DFT results

Crystal, Space group, Case, Method, Calculated band gap [eV]
Zr2Te (zirconium telluride), "P63/mmc, no. 194", -, HSE06 hybrid DFT, 0.00
ZrTiMoPd intermetallic, "F-43m, no. 216", -, HSE06 hybrid DFT, 0.00
Mg2HgSeTe2, "P1, no. 1", -, evGW0@r²SCAN, 2.24
ordered Mg0.25Hg0.75Se0.25Te0.75, "R3m, no. 160", ε_biax = +0.8% in the (0001) plane, r²SCAN+D3(BJ)-ATM, 0.00
PbYAgS2Se, "Cmcm, no. 63", -, r²SCAN+rVV10+SOC, 1.16
CdHgZn2S4, P-42m, +5.4% shear strain between [110] and [001], vdW-DF-cx, 1.00
YNi3Cu2 intermetallic, "P6/mmm, no. 191", ε_biax = -0.75% in the (0001) plane, HSE12s+SOC, 0.00
MgCN2, "P63/mmc, no. 194", uniaxially strained by -2.4% along [1-100], DFT-LDA, 3.44
Ir2PtNi intermetallic, "I-4m2, no. 119", ε_biax = +1.5% in the (001) plane, DFT (PBEsol), 0.00
HBr phase III, -, 1 GPa, SCAN0, 6.98
Mo4GaC2As, "P-6m2, no. 187", -, SOGGA, 0.00
ordered Ba0.5Sr0.25Ca0.25S, "P2/m, no. 10", uniaxially strained by +1.5% along [100], HSE06 hybrid DFT, 3.11